First-principles data

With r²SCAN+rVV10, we obtain for RbCeCuSe3 (space group Cmcm) a barycentre of the filled part of the Cu 3d band referenced to the valence band edge Ev of -1.73 eV, a Se 4p electron count per atom (filled states) of 4.7 and a barycentre of the filled part of the Se 4p band referenced to the valence band edge Ev of -2.10 eV.
Calculations on Bi2O(PO4) (space group C2/c) with r²SCAN shifted to the HSE06 gap yield a refractive index in the long-wavelength limit of 2.16, a high-frequency dielectric constant ε∞ of 4.68, an index of refraction at 589 nm of 2.41, a Δn (long-wavelength limit) of 0.364, a Δn(589 nm) of 0.813 and a direct absorption onset at α = 1 μm⁻¹ of 2.39 eV.
With r2SCAN meta-GGA, we obtain for CuAg4Au5 (space group P4/mmm) an enthalpy of formation of -0.1 eV atom⁻¹.
Calculations on Tl2ScInI6 (space group R3) with r²SCAN+rVV10 yield a Sc–I nearest-neighbor distance of 2.88 Å, an In–I nearest-neighbor distance of 3.31 Å and a Tl–I nearest-neighbor distance of 3.47 Å.
With r²SCAN shifted to the HSE06 gap, we obtain for cobalt(II,III) sulfide (Co3S4) (space group C2/m) a n(589 nm) at 32° from the a axis of 4.08, a principal refractive index at 589 nm (55° from b) of 4.62 and a principal refractive index at 589 nm (37° from b) of 6.38.
Calculations on C26H24N2O10S2Zn (space group P-1) with r²SCAN+rVV10 yield a hole effective mass mh* at 19° from the (001) normal of 3.5 m_e and a hole mass mh at 19° off the b-axis of 7.6 m_e.
Calculations on Sc6UO12 (space group R-3) with HSE06 hybrid DFT yield a computed E_gap of 3.9 eV.
With r2SCAN meta-GGA, we obtain for NaLiAs2S4 (space group P1) a hole mass 8° off the (010) normal of 0.89 m_e, an effective mass of holes in a direction inclined at 24° to [10−1] of 1.0 m_e and a hole effective mass at 5° from the a axis of 2.6 m_e.
Calculations on CuSn(NH3)2(OH)6 (space group P-1) with r²SCAN+rVV10 yield an elastic stiffness constant C44 of 10.2 GPa, an elastic stiffness constant C55 of 21.9 GPa, an elastic stiffness constant C66 of 16.5 GPa, an elastic stiffness constant C14 of -0.9 GPa, an elastic stiffness constant C15 of 12.0 GPa and an elastic stiffness constant C16 of 4.4 GPa.
Calculations on cobalt distannide (CoSn2) (space group Fm-3m) with r2SCAN meta-GGA yield an interband contribution to ε2 at 0.5 eV of 19, an interband contribution to ε2 at 0.75 eV of 14, an interband contribution to ε2 at 1 eV of 15, an interband contribution to ε2 at 1.25 eV of 14, an interband contribution to ε2 at 1.5 eV of 14 and an interband contribution to ε2 at 2 eV of 26.
Calculations on Cs6AuH3F2 (space group C2/m) with r²SCAN+rVV10 yield a computed direct gap Eg,dir with spin-orbit coupling included of 2.34 eV.
Calculations on SrSnSiO5 (space group C2/c) with r²SCAN shifted to the HSE06 gap yield a n(589 nm) at 10° from the a axis of 1.75, a refractive index at 13° from [001] at a wavelength of 589 nm of 1.76 and a nb(589 nm) of 1.79.
Calculations on Hf4GeSiC2 (space group P-6m2) with r2SCAN meta-GGA yield an ε1 at 633 nm of 5.8 and an imaginary permittivity ε″ at 633 nm of 19.
With r²SCAN+U, we obtain for Mg3Cr2O8 (space group C222_1) an enthalpy of formation of -2.4 eV atom⁻¹.
With r²SCAN+rVV10, we obtain for C4H12BrN (space group P4/nmm) an effective mass of holes in the a–b plane of 7.9 m_e and a c-axis hole effective mass of 10 m_e.
With r2SCAN meta-GGA, we obtain for Bi3O4F (space group P2/c) a r2SCAN gap without SOC of 2.73 eV.
Calculations on ZrNbC2 (space group P4/mmm) with r2SCAN meta-GGA (remark: metallic, and in good metals electrons carry most of the heat) yield a K/G of 1.37, a longitudinal speed of sound of 8.63 km/s, a transverse speed of sound of 5.25 km/s, a Debye velocity of 5.80 km/s, a Debye characteristic temperature of 752 K and a minimum lattice thermal conductivity of 2.0 W/(m·K).
With r2SCAN meta-GGA, we obtain for Zr3C2 (space group Fddd) a rigidity modulus of 112 GPa, a Young's modulus of 273 GPa, a Poisson ratio of 0.22, a calculated density of 6.28 g cm⁻³, a bulk modulus of 162 GPa and an AU of 0.06.
Calculations on YFeSbO6 (space group P312) with r²SCAN+U yield an electron effective mass m* of 3.40 m_e.
Calculations on Sc2ZrIr3 (space group Cmmm) with r2SCAN meta-GGA yield a Sc–Ir nearest-neighbor distance of 2.80 Å and a Zr–Ir nearest-neighbor distance of 2.80 Å.
With r2SCAN meta-GGA, we obtain for Cs2Ga2O(BO3)2 (space group P2_1/c) a m*h,b of 8.1 m_e and a hole effective mass at 3° from the a axis of 14 m_e.
Calculations on MoIr2Ge3 (space group Pmc2_1) with r2SCAN meta-GGA yield a λ at the reflectance dip of 470 nm and a dip reflectivity R_dip of 41 %.
With r²SCAN+rVV10, we obtain for KLiHfTe3 (space group P2_1/m) a main component Vzz of the EFG tensor at K of -0.44 ×10²¹ V/m², an electric field gradient asymmetry η at the potassium nucleus of 0.85, a K quadrupolar coupling constant CQ (absolute value) of 0.649 MHz, a highest ν_NQR(K) of 0.362 MHz, a main component Vzz of the EFG tensor at Li of 0.021 ×10²¹ V/m² and an electric field gradient asymmetry η at the lithium nucleus of 0.31.
With r2SCAN meta-GGA, we obtain for CoGe2 (space group C2/m) (remark: metallic, and in good metals electrons carry most of the heat) a K/G of 2.12, a longitudinal speed of sound of 5.32 km/s, a transverse speed of sound of 2.86 km/s, a Debye velocity of 3.19 km/s, a Debye characteristic temperature of 392 K and a minimum lattice thermal conductivity of 1.0 W/(m·K).
Calculations on Cr2As (space group P4/nmm) with r2SCAN meta-GGA yield a net magnetization of 0.0 μB per atom.
With r2SCAN meta-GGA, we obtain for Zr6In2C (space group P4/mmm) a main component Vzz of the EFG tensor at In of -0.23 ×10²¹ V/m², an electric field gradient asymmetry η at the indium nucleus of 0.00, an In quadrupolar coupling constant CQ (absolute value) of 4.29 MHz, a highest ν_NQR(In) of 0.716 MHz, a main component Vzz of the EFG tensor at C of 0.23 ×10²¹ V/m² and an electric field gradient asymmetry η at the carbon nucleus of 0.00.
With r²SCAN+U, we obtain for GeVO(PO4) (space group P-1) an elastic stiffness constant C44 of 49.1 GPa, an elastic stiffness constant C55 of 32.7 GPa, an elastic stiffness constant C66 of 42.5 GPa, an elastic stiffness constant C14 of 19.5 GPa, an elastic stiffness constant C15 of 2.2 GPa and an elastic stiffness constant C16 of 2.7 GPa.
Calculations on Sr4CoFeO8 (space group Cmmm) with r²SCAN+U yield a main component Vzz of the EFG tensor at Co of 10.6 ×10²¹ V/m², an electric field gradient asymmetry η at the cobalt nucleus of 0.00, a Co quadrupolar coupling constant CQ (absolute value) of 108 MHz, a highest ν_NQR(Co) of 23.1 MHz, a main component Vzz of the EFG tensor at Fe of 1.32 ×10²¹ V/m² and an electric field gradient asymmetry η at the iron nucleus of 0.02.
Calculations on Ca3Pd7P4 (space group C2/m) with r2SCAN meta-GGA yield an ε1 at 633 nm of 2.3 and an imaginary permittivity ε″ at 633 nm of 13.
With r2SCAN meta-GGA, we obtain for Ba2TaN3 (space group C2/c) an electron effective mass m* of 0.91 m_e.
With r2SCAN meta-GGA, we obtain for anhydrous calcium sulfate (CaSO4) (space group I4_1/amd) a S–O nearest-neighbor distance of 1.48 Å and a Ca–O nearest-neighbor distance of 2.40 Å.
With r2SCAN meta-GGA, we obtain for CaMnSi (space group P4/nmm) an effective mass of holes in the a–b plane of 0.25 m_e and a c-axis hole effective mass of 10 m_e.